crystal, symmetry, case, theory, specific surface energy [J/m²]
Cs2KGdH6, Fm-3m, (110) surface, DFT-r2SCAN, 0.26